Computed values

[HSE06 on r²SCAN geometries] InGaZnO4 (amorphous), Ga atom (bonded to 4 O; 3.19 Å from the defect) at interstitial H (charge -1; as a hydroxyl; nearest metals Zn at 2.3 Å, Ga at 2.5 Å, Zn at 2.8 Å, Ga at 2.9 Å and Ga at 3.2 Å) (remark: such values missed their lab check; a learned potential made the glass; it may ionize in a larger cell; metals trap two of the electrons, and in HSE06 such forms are almost never as stable as charge +1; includes a lasting rearrangement of the glass): nuclear quadrupole coupling constant C_Q of ⁷¹Ga = -15.4 MHz